Calculated properties

We ran DFT (r2SCAN) on Zr₆InAl (space group Pm3̄) and found that its formation enthalpy is -0.27 eV atom⁻¹.
When TbFe₂Si₂ (space group I4/mmm) is calculated with DFT (r2SCAN) (remark: metallic, and in good metals electrons carry most of the heat), the B/G ratio is 1.81, the longitudinal wave velocity is 5.74 km/s, the transverse acoustic velocity is 3.24 km/s, the mean acoustic wave velocity is 3.60 km/s, the Debye temp. is 428 K and the minimal lattice thermal conductivity (k_min) is 1.1 W/m-K.
We ran r²SCAN+rVV10 on SrPb₃I₈ (space group R3̄m) and found that its average Bader volume of Sr is 20.3 Å³, its average Bader volume of Pb is 26.8 Å³ and its average Bader volume of I is 51.6 Å³.
When Na₂AuSn₃ (space group P6₃/mmc) is calculated with DFT (r2SCAN), the cell volume per atom is 25.6 Å3/atom.
We ran r²SCAN+rVV10 on CuPdS₆ (space group P1̄) and found that its g(EF) is 0.24 per eV per atom.
When Eu2NbVO6 (space group P21/c) is calculated with r²SCAN+U, the cell volume per atom is 12.4 Å3/atom.
We ran DFT (r2SCAN) on Ni3RhPt2 (space group P4/mmm) and found that its free-carrier plasma frequency is 6.58 eV, its RMS Fermi velocity is 4.85 ×10⁵ m/s, its bulk resistivity × electron mean free path is 6.40 ×10⁻¹⁶ Ω m², its ħω_p,min is 5.60 eV, its maximum Drude plasma frequency is 7.02 eV and its ρ × λ (best axis) is 5.46 ×10⁻¹⁶ Ω m².
We ran DFT (r2SCAN) on ScZr₂In (space group Cmcm) and found that its electron occupation of the 5p subshell per indium atom is 2.6 and its occupied In 5p band center relative to the Fermi level is -2.16 eV.
When tetragonal CsAuI₃ perovskite is calculated with r²SCAN+rVV10, the hole eff. mass (ab plane) is 0.13 m0 and the hole eff. mass (c direction) is 2.3 m0.
We ran r²SCAN+U on FrMnF4·2H2O (space group C2/c) and found that its local magnetic moment on Mn is 3.29 μB.
We ran DFT (r2SCAN) on CuAuSn2 (space group P-3m1) (remark: metallic, and in good metals electrons carry most of the heat) and found that its B/G ratio is 2.69, its longitudinal wave velocity is 3.65 km/s, its transverse acoustic velocity is 1.82 km/s, its mean acoustic wave velocity is 2.04 km/s, its Debye temp. is 221 K and its minimal lattice thermal conductivity (k_min) is 0.54 W/m-K.
We ran r²SCAN shifted to the HSE06 gap on CsLi₂(OH)₃ (space group P2₁/m) and found that its optical absorption edge at 1 μm⁻¹ (direct transitions only) is 6.22 eV, its computed absorption onset energy minus bandgap is 0.07 eV, its optical absorption edge at 10 μm⁻¹ (direct transitions only) is 7.10 eV, its direct optical absorption coefficient α at λ = 589 nm is 0.00 per μm and its ideal solar cell efficiency for a 0.5 μm thick absorber with direct absorption only is 0.0 %.